Simulation summary

Ga8 S1 Se6 Te1 in #156, neutral Se vacancy defect (Vac_Se) (site 5 of 6), 48-atom cell, chemical potentials of the pure elements
functional: r2SCAN+rVV10
ΔE_f: 3.23 eV

ordered Zr0.625Ti0.375N in #10, neutral Ti vacancy defect (Vac_Ti) (site 3 of 3), 32-atom cell, chemical potentials of the pure elements
functional: DFT-r2SCAN
ΔE_f: 3.30 eV

Bi1 Sc2 Sn3 in #141, neutral interstitial Sc (Sc_i), 24-atom cell, chemical potentials of the pure elements
functional: OFR2
remark: doubtful: it includes the strain energy of another functional's geometry
ΔE_f: 1.53 eV

S2 Se4 Zr3, neutral Zr vacancy defect (Vac_Zr) (next to 4 S and 2 Se) in a sheet, 27-atom cell, chemical potentials of the pure elements
functional: DFT-r2SCAN
ΔE_f: 7.27 eV

Zr7In in Fm-3m, neutral H interstitial, 32-atom cell, In-rich
functional: PET-MAD-S 1.6 (machine-learned potential)
ΔE_f: -0.76 eV

Bi2 Fe1 Zr6 in #157, neutral Zr vacancy defect (Vac_Zr) (14-fold site), 27-atom cell, chemical potentials of the pure elements
functional: PET-MAD-S 1.6 (machine-learned potential)
ΔE_f: 2.87 eV

Mg2 Pd4 Y1 Zn1 in #166, neutral Zn vacancy defect (Vac_Zn), 32-atom cell, chemical potentials of the pure elements
functional: DFT-PBEsol
ΔE_f: 2.10 eV

Ru2FeAl in P4/mmm, neutral Fe-on-Al antisite, 32-atom cell, from the pure elements
functional: DFT-r2SCAN
ΔE_f: 1.70 eV

S8 Sn3 Ti1 in #166, neutral interstitial Sn (Sn_i), 24-atom cell, chemical potentials of the pure elements
functional: MACE-MPA-0 (machine-learned potential)
ΔE_f: -0.09 eV

Ag1 Pd1 S4 V2 in #164, neutral Pd-on-Ag antisite defect (Pd_Ag), 32-atom cell, chemical potentials of the pure elements
functional: PET-OMat-S (machine-learned potential)
ΔE_f: -0.29 eV

Cu4 Hf2 Si4 Ti1 in #12, neutral Ti-on-Cu antisite defect (Ti_Cu), 33-atom cell, chemical potentials of the pure elements
functional: DFT-r2SCAN
ΔE_f: 0.66 eV

Ag1 N1 Ti2 Zr1 in #123, neutral interstitial N (N_i), 30-atom cell, chemical potentials of the pure elements
functional: DFT-PBEsol
ΔE_f: -2.85 eV

Ga2 La5 Sn1 in #140, neutral interstitial H (H_i), 32-atom cell, chemical potentials of the pure elements
functional: DFT-PBEsol
ΔE_f: -0.91 eV

Ir1 Na1 S2 in #164, neutral Na vacancy defect (Vac_Na), 36-atom cell, chemical potentials of the pure elements
functional: DFT-r2SCAN
ΔE_f: 2.17 eV

La4 P1 Sn1 Te2 in #10, neutral La vacancy defect (Vac_La) (next to 2 P, 1 Sn and 3 Te), 32-atom cell, chemical potentials of the pure elements
functional: DFT-HSE06
remark: doubtful: it includes the strain energy of another functional's geometry
ΔE_f: 3.82 eV

S5 Se1 Zn6 in #157, neutral Zn vacancy defect (Vac_Zn) (site 1 of 3), 36-atom cell, chemical potentials of the pure elements
functional: r2SCAN+D4
ΔE_f: 4.57 eV

Au1 In1 Ni4 in #216, neutral Ni-on-In antisite defect (Ni_In), 24-atom cell, chemical potentials of the pure elements
functional: PET-OMat-S (machine-learned potential)
remark: not the ground state
ΔE_f: 1.07 eV

Al1 N6 Sc4 Y1 in #6, neutral Al-on-Sc antisite defect (Al_Sc) (site 2 of 4), 24-atom cell, chemical potentials of the pure elements
functional: PET-OMat-S (machine-learned potential)
ΔE_f: 2.01 eV

C1 Ir1 V2 in #194, neutral Ir vacancy defect (Va_Ir), 32-atom cell, chemical potentials of the pure elements
functional: DFT-PBEsol
ΔE_f: 3.53 eV

Au9Ag2Sn in P4/mmm, neutral Ag vacancy, 24-atom cell, from the pure elements
functional: DFT-PBEsol
ΔE_f: 0.78 eV

Cr3 N4 Nb4 W1 in #99, neutral Nb vacancy defect (Vac_Nb) (site 2 of 4), 48-atom cell, chemical potentials of the pure elements
functional: DFT-PBEsol
ΔE_f: 3.46 eV

Al2 Y3 in #127, neutral Al-on-Y antisite defect (Al_Y) (6-fold site), in the yttrium-rich limit, using a cell of 30 atoms
functional: DFT-r2SCAN
ΔE_f: 2.54 eV

Fe1 Nb1 O6 Pb2 in #38, neutral interstitial O (O_i), 30-atom cell, chemical potentials of the pure elements
functional: DFT-PBEsol
remark: not the ground state
ΔE_f: 0.82 eV

Au2 Ru1 Zr1 in #123, neutral Zr-on-Ru antisite defect (Zr_Ru), 32-atom cell, chemical potentials of the pure elements
functional: PET-MAD-S 1.6 (machine-learned potential)
ΔE_f: 0.36 eV

Hf1 Pt4 Sb4 Zr2 in #121, neutral interstitial Hf (Hf_i), 33-atom cell, chemical potentials of the pure elements
functional: vdW-DF2
remark: doubtful: it includes the strain energy of another functional's geometry
ΔE_f: 1.97 eV

HfPt6Cu in P4/mmm, neutral Cu vacancy, 32-atom cell, from the pure elements
functional: DFT-HSE06
remark: doubtful: it includes the strain energy of another functional's geometry
ΔE_f: 1.39 eV

Co5 Rh1 Ti2 in #139, neutral Rh vacancy defect (Vac_Rh), 32-atom cell, chemical potentials of the pure elements
functional: N12
remark: doubtful: it includes the strain energy of another functional's geometry
ΔE_f: 2.63 eV

CdZnS2 in F-43m, neutral S vacancy (next to 4 Cd), 32-atom cell, from the pure elements
functional: OFR2
remark: doubtful: it includes the strain energy of another functional's geometry
ΔE_f: 2.24 eV

Hf1 Pd1 Si1 in #62, neutral interstitial H (H_i), 24-atom cell, chemical potentials of the pure elements
functional: PET-MAD-S 1.6 (machine-learned potential)
ΔE_f: 0.29 eV

Y2AuZn in P4/mmm, neutral Au-on-Zn antisite, 32-atom cell, from the pure elements
functional: DFT-r2SCAN
ΔE_f: -1.05 eV

Cu3AsSe4 in Pmn21, neutral Cu vacancy (site 1 of 2), 32-atom cell, from the pure elements
functional: DFT-PBEsol
ΔE_f: 0.38 eV

Al2 As4 Ba2 Mg1 in #12, neutral As vacancy defect (Vac_As) (3-fold site), 36-atom cell, chemical potentials of the pure elements
functional: DFT (LDA)
remark: doubtful: it includes the strain energy of another functional's geometry
ΔE_f: 3.22 eV